Ca2O7Ta2 (C2/m), nickel on the tantalum site (Ni_Ta) | r²SCAN with HSE06 band edges (remark: further charges may be stable) | transition level above valence band (+2/+1) 1.18 eV
B6As (R-3m), B vacancy, site 18h at 0.1 0.9 0.38 | HSE06 (remark: further charges may be stable) | transition level above valence band (+2/+1) 0.00 eV | transition level below conduction band (+2/+1) 3.40 eV | transition level above valence band (+1/0) 1.33 eV | transition level below conduction band (+1/0) 2.07 eV | transition level above valence band (0/-1) 1.96 eV | transition level below conduction band (0/-1) 1.44 eV
rhombohedral RbNa2TmF6 (R3), holmium dopant on a sodium site, 3a position with (x, y, z) = (0, 0, 0.22) | r²SCAN with HSE06 band edges (remark: 4f levels left out) | transition level above valence band (+2/+1) 6.94 eV | transition level below conduction band (+2/+1) 1.58 eV | transition level above valence band (+1/0) 6.98 eV | transition level below conduction band (+1/0) 1.54 eV
BaNbSbO6 (P-31c), Ti on Nb's site | r²SCAN with HSE06 band edges | transition level above valence band (0/-1) 1.67 eV | transition level below conduction band (0/-1) 2.54 eV
BaC2MgO6 (R-3c), vanadium on the magnesium site | r²SCAN with HSE06 band edges | transition level above valence band (0/-1) 5.58 eV | transition level below conduction band (0/-1) 0.70 eV | transition level above valence band (-1/-2) 5.89 eV | transition level below conduction band (-1/-2) 0.39 eV
Sr4Cu2O7 (P21/c), interstitial Cu | r²SCAN with HSE06 band edges (remark: further charges may be stable) | transition level above valence band (+3/+1) 0.27 eV
non-crystalline La20Al20O60, interstitial silver (Ag_i), arithmetic mean over sites | HSE06 (remark: this method failed its lab check; a learned potential made the glass) | transition level above valence band (+3/+2) 1.11 eV | transition level below conduction band (+3/+2) 4.16 eV
Cu2In2TeS3 (C2), Sn on In's site | DD-RSH-CAM (remark: further charges may be stable) | transition level above valence band (+1/-1) 1.14 eV | transition level below conduction band (+1/-1) 0.20 eV
CrMgO4 (Cmcm), oxygen vacancy (V_O), Wyck. 8f, x/a = 0, y/b = 0.25, z/c = 0.04 | HSE06 (remark: further charges may be stable) | transition level above valence band (+1/0) 2.19 eV | transition level below conduction band (+1/0) 1.60 eV
antiperovskite BiCa3N, carbon on the nitrogen site (C_N) | r²SCAN with HSE06 band edges | transition level above valence band (+1/0) 0.04 eV
kesterite Cu2MgSe4Sn, fluorine on the selenium site (F_Se) | HSE06 (remark: further charges may be stable) | transition level above valence band (+1/-1) 0.70 eV | transition level below conduction band (+1/-1) 0.27 eV
cation-ordered wurtzite N4WZn3, manganese on the zinc site (Mn_Zn), 4b site (0.25, 0.33, 0.5) | r²SCAN with HSE06 band edges | transition level above valence band (+3/+2) 0.32 eV
Cd5OS4 (I-4m2), sulfur vacancy (V_S), Wyckoff position 4f (0, 0.5, 0.05) | DD-RSH-CAM (remark: further charges may be stable) | transition level above valence band (+2/0) 1.79 eV | transition level below conduction band (+2/0) 0.49 eV
O5Se2 (P21/c), oxygen vacancy (V_O), reduced coordinates (0.21, 0.61, 0.88), position 4e | HSE06 (remark: From another starting structure this defect rearranged the whole cell, so a lower form exists, its energies are upper limits, and its levels may be wrong) | transition level above valence band (+2/0) 0.94 eV | transition level below conduction band (+2/0) 3.73 eV
monoclinic NaSbS2 (C2/c), Te on Sb's site | DD-RSH-CAM | transition level above valence band (+1/-1) 0.76 eV | transition level below conduction band (+1/-1) 1.06 eV
BiCa2NSr (P4/mmm), oxygen on the bismuth site (O_Bi) | HSE06 | transition level above valence band (+1/0) 0.36 eV | transition level below conduction band (+1/0) 0.47 eV